Simulation summary

According to HSE, the (130) surface of BaSr3O4 (Cmmm) (ending in half a plane of BaSr over O, from the bulk band edges) has a conduction band minimum below the vacuum level of -0.74 eV. According to r²SCAN, the (10-11) surface plane of NZP-type BaTi4(PO4)6 (outermost layer O, subsurface O, PO2 and Ti, from the bulk band edges) has a conduction band minimum below the vacuum level of 6.90 eV. At the r2SCAN+U level, the (11-212) surface plane of SrNi(SeO4)2 (R-3, No. 148) (outermost layer O (out of SrNiSe2O6), subsurface O, SrNiSe2O5 (out of SrNiSe2O6) and O, from the bulk band edges) shows a conduction band minimum below the vacuum level of 4.37 eV. At the r²SCAN level, the (110) surface of ZnBeSe2 (Pna21) (ending in Se over Be, from the bulk band edges) shows a conduction band minimum below the vacuum level of 2.85 eV. According to HSE, the (100) surface of orthorhombic ZnSiN2 (Pna21) (ending in N over ZnSi, N and N, from the bulk band edges) has a conduction band minimum below the vacuum level of 2.10 eV. At the HSE level, the (10-10) surface plane of t-Te (outermost layer Te, subsurface Te and Te, from the bulk band edges) shows a conduction band minimum below the vacuum level of 4.26 eV. Experiment gives Te (P3121) an electron affinity of 4.44 eV (298 K). According to r2SCAN+U, the (1 1 0) surface plane of MnCrSnO6 (P42nm, No. 102) (outermost layer 2 O, subsurface O, from the bulk band edges) has a conduction band minimum below the vacuum level of 6.29 eV. According to r2SCAN+rVV10, the (0 0 1) surface plane of orthorhombic inverse perovskite Sr3SiO (outermost layer 2 Sr, subsurface Sr, from the bulk band edges) has a conduction band minimum below the vacuum level of 1.41 eV. According to HSE, the (1 0 0) surface plane of ordered Ta0.5Nb0.5O2 (C2/m, No. 12) (outermost layer O, subsurface Nb, from the bulk band edges) has a conduction band minimum below the vacuum level of 3.70 eV. At the r2SCAN+rVV10 level, the (10-10) surface plane of gray Se (outermost layer Se, subsurface Se and Se, from the bulk band edges) shows a conduction band minimum below the vacuum level of 4.19 eV. As measured, Se (hexagonal, P3121) has an electron affinity of 4.73 eV. At the r2SCAN+U level, the (0 0 1) surface plane of Fe4O(PO4)2 (P21/c, No. 14) (outermost layer O, subsurface a half layer of Fe2O6 and FeP, from the bulk band edges) shows a conduction band minimum below the vacuum level of 3.39 eV. At the HSE level, the (01-12) surface plane of Ba3Sc4O9 (R-3m, No. 166) (outermost layer O, subsurface Ba, from the bulk band edges) shows a conduction band minimum below the vacuum level of 0.13 eV. At the r²SCAN level, the (1 0 2) surface plane of Cu2InGaSe4 (I-4, No. 82) (outermost layer Se, subsurface Cu2InGaSe2, from the bulk band edges) shows a conduction band minimum below the vacuum level of 4.75 eV. At the r²SCAN level, the (10-1) surface of Na2Pr4O2Cl9 (P21/m) (ending in 2 Cl over Cl, from the bulk band edges) (remark: 4f levels left out) shows a conduction band minimum below the vacuum level of 2.43 eV. At the HSE level, the (0 1 0) surface plane of Ba2FeO4 (P21/c, No. 14) (outermost layer BaO, subsurface BaO, from the bulk band edges) shows a conduction band minimum below the vacuum level of 2.09 eV. According to HSE, the (1 1 0) surface plane of ordered Hf0.5Ti0.5O2 (Cmmm, No. 65) (outermost layer O, subsurface Ti, from the bulk band edges) has a conduction band minimum below the vacuum level of 4.79 eV. According to r²SCAN, the (0 0 1) surface plane of LiBa2Cu3O6 (Fmmm, No. 69) (outermost layer 2 O, subsurface Li, from the bulk band edges) (remark: The ionisation energy lies outside the usual range, so it may be wrong) has a conduction band minimum below the vacuum level of 4.74 eV. At the r2SCAN+rVV10 level, the (0 0 1) surface plane of Ba3Sb4O (P21/c, No. 14) (outermost layer Ba, subsurface Ba and Sb, from the bulk band edges) shows a conduction band minimum below the vacuum level of 2.10 eV. At the r²SCAN level, the (1 1 0) surface plane of Heusler Ru2TiSn (Fm-3m, No. 225) (outermost layer Ru2TiSn, subsurface Ru2TiSn, from the bulk band edges) shows a conduction band minimum below the vacuum level of 3.71 eV. According to HSE, the (010) surface of Cu2MnGeSe4 (Pmn21) (ending in 2 Se over 2 Cu, from the bulk band edges) has a conduction band minimum below the vacuum level of 4.28 eV. According to r²SCAN, the (0 1 0) surface plane of CuTiF6 (P-1, No. 2) (outermost layer F, subsurface 2 F, from the bulk band edges) has a conduction band minimum below the vacuum level of 6.96 eV. At the HSE level, the (111) surface of PbSe (Cmcm) (ending in PbSe over PbSe, from the bulk band edges) shows a conduction band minimum below the vacuum level of 3.68 eV. In experiments on PbSe (Fm-3m), the electron affinity is 4.2 eV. According to HSE, the (1 1 0) surface plane of Zn2Ge3O8 (P4332, No. 212) (outermost layer a half layer of Ge4O4, subsurface 2 O, from the bulk band edges) has a conduction band minimum below the vacuum level of 3.93 eV. According to HSE, the (10-14) surface plane of GaRhF6 (R-3, No. 148) (outermost layer 2 F, subsurface GaRhF2, from the bulk band edges) has a conduction band minimum below the vacuum level of 5.93 eV.